{"compound": "B12BrCs3H12 (11-20) surface", "space_group": "R-3m, No. 166", "system": "top layer half a plane of Cs, then 2 H", "method": "r2SCAN", "surface energy [J/m²]": 0.18}
{"compound": "Bi3Sc4Te (201) surface", "space_group": "Cmmm, No. 65", "system": "top layer Bi3Sc4Te, then Bi3Sc4Te", "method": "r2SCAN+rVV10", "surface energy [J/m²]": 0.61}
{"compound": "LiSm2OsO6", "space_group": "P21/c", "system": "(010) surface, ending in O over O", "method": "r2SCAN", "surface energy [J/m²]": 1.42}
{"compound": "tetragonal InTe (101) surface", "space_group": "I4/mcm, No. 140", "system": "top layer Te, then 2 In", "method": "r2SCAN+rVV10", "surface energy [J/m²]": 0.50}
{"compound": "CoGeY (100) surface", "space_group": "Pnma, No. 62", "system": "top layer Ge, then Co", "method": "r2SCAN", "surface energy [J/m²]": 1.66}
{"compound": "Al3Ir (10-10) surface", "space_group": "P63/mmc, No. 194", "system": "top layer half a plane of Al, then IrAl2", "method": "r2SCAN", "surface energy [J/m²]": 1.27}
{"compound": "In2O5Sr2 (100) surface", "space_group": "C2/m, No. 12", "system": "top layer O, then SrO", "method": "r2SCAN", "surface energy [J/m²]": 0.68}
{"compound": "Bi4Ca10O3 (101) surface", "space_group": "I4/mmm, No. 139", "system": "top layer half a plane of CaO, then Ca, CaO and Ca", "method": "r2SCAN+rVV10", "surface energy [J/m²]": 0.61}
{"compound": "RbGdSe2", "space_group": "R-3m", "system": "(10-14) surface, ending in Se over RbGd", "method": "r2SCAN+rVV10", "surface energy [J/m²]": 0.46}
{"compound": "BCuS2 (100) surface", "space_group": "P21, No. 4", "system": "top layer S, then Cu", "method": "r2SCAN", "surface energy [J/m²]": 0.19}
{"compound": "PdTe (11-20) surface", "space_group": "R3m, No. 160", "system": "top layer Te, then Pd", "method": "r2SCAN", "surface energy [J/m²]": 0.44}
{"compound": "Ba2NiO4", "space_group": "I4/mmm", "system": "(001) surface, ending in BaO over NiO2", "method": "r2SCAN", "surface energy [J/m²]": 0.34}
{"compound": "Fe5NiO8 (10-11) surface", "space_group": "R-3m, No. 166", "system": "top layer half a plane of Fe, then Fe and 4 O", "method": "r2SCAN", "surface energy [J/m²]": 1.64}
{"compound": "In7K2Sr (001) surface", "space_group": "Cmcm, No. 63", "system": "top layer K, then In", "method": "r2SCAN", "surface energy [J/m²]": 0.33}
{"compound": "CeCo2Si2", "space_group": "I4/mmm", "system": "(103) surface, ending in Co over Si", "method": "r2SCAN", "surface energy [J/m²]": 1.61}
{"compound": "Ga2Sc (001) surface", "space_group": "Cmmm, No. 65", "system": "top layer half a plane of Ga, then Sc2Ga", "method": "r2SCAN", "surface energy [J/m²]": 1.40}
{"compound": "Co2NZr8 (001) surface", "space_group": "C2/m, No. 12", "system": "top layer Zr, then Zr and Co", "method": "r2SCAN", "surface energy [J/m²]": 1.70}
{"compound": "Mg5Zn2", "space_group": "C2/c", "system": "(100) surface, ending in Mg over MgZn", "method": "r2SCAN", "surface energy [J/m²]": 0.85}
{"compound": "Ir4Sc3Zn (110) surface", "space_group": "P4/mmm, No. 123", "system": "top layer Ir4Sc3Zn, then Ir4Sc3Zn", "method": "r2SCAN", "surface energy [J/m²]": 2.06}
{"compound": "CCaN2 (100) surface", "space_group": "Pnma, No. 62", "system": "top layer N, then Ca", "method": "r2SCAN", "surface energy [J/m²]": 0.53}
{"compound": "In2OTi6 (110) surface", "space_group": "C2/m, No. 12", "system": "top layer TiIn, then 2 Ti", "method": "r2SCAN", "surface energy [J/m²]": 1.70}
{"compound": "OSn (001) surface", "space_group": "Cmce, No. 64", "system": "top layer Sn, then O", "method": "r2SCAN+rVV10", "surface energy [J/m²]": 0.21}
{"compound": "BaNi2P2", "space_group": "I4/mmm", "system": "(101) surface, ending in P over Ni", "method": "r2SCAN", "surface energy [J/m²]": 0.85}
{"compound": "Ni2Ge", "space_group": "P63/mmc", "system": "(10-10) surface, ending in half a plane of Ni over NiGe", "method": "r2SCAN", "surface energy [J/m²]": 1.73}
{"compound": "Ag2SbBS4", "space_group": "Pmn21", "system": "(110) surface, ending in Sb over S", "method": "r2SCAN", "surface energy [J/m²]": 0.23}
{"compound": "C12H8Ag2N4 (100) surface", "space_group": "C2/c, No. 15", "system": "top layer half a plane of Ag, then N", "method": "r2SCAN+rVV10", "surface energy [J/m²]": 0.42}
{"compound": "Fe5Si3 (211) surface", "space_group": "Im-3m, No. 229", "system": "top layer half a plane of Fe2Si2, then Fe3Si", "method": "r2SCAN", "surface energy [J/m²]": 2.24}
{"compound": "C11H18CdO10 (101) surface", "space_group": "P-1, No. 2", "system": "top layer H (out of H3O), then H2O (out of H3O) and O", "method": "r2SCAN+rVV10", "surface energy [J/m²]": 0.25}
{"compound": "CrVO4-type O4PV (001) surface", "space_group": "Cmcm, No. 63", "system": "top layer half a plane of V, then O", "method": "r2SCAN+U", "surface energy [J/m²]": 1.14}
{"compound": "Rb3Sc2Cl9", "space_group": "R-3c", "system": "(01-12) surface, ending in half a plane of Cl over Rb", "method": "r2SCAN+rVV10", "surface energy [J/m²]": 0.18}
{"compound": "CsErS4Si (011) surface", "space_group": "P212121, No. 19", "system": "top layer S (out of 3 S), then half a plane of Er, S, Si, 2 S (out of 3 S) and Cs", "method": "r2SCAN+rVV10", "surface energy [J/m²]": 0.37}
{"compound": "CIr2Sr3 (111) surface", "space_group": "C2/c, No. 15", "system": "top layer Sr, then Sr and Sr", "method": "r2SCAN", "surface energy [J/m²]": 0.67}